ordered Rb0.5K0.5Cl in #166, (11-20) slab, 11.3 Å thick; PBEsol; average nearest-neighbour interatomic distance: 3.092 Å; slab thickness between the outermost nuclei: 8.998 Å; shortest interatomic distance: 3.013 Å
scheelite-type BaWO4, Sr-on-Ba substitution (SrBa), 1/4 substitution; PBE; unit-cell parameter a: 5.666 Å; unit-cell parameter c: 12.73 Å; average distance from the dopant site to its 8 nearest neighbors: 2.715 Å; atomic volume change ΔΩ/Ω0: -3.209 %
Mo2V2SeTe7 in P3m1; r²SCAN+rVV10; E_f: -0.4 eV atom⁻¹
Re2MoO9 in #65; vdW-DF-cx; density of states N(E) averaged over approximately EF ± 0.4 eV: 0.310 states/eV per atom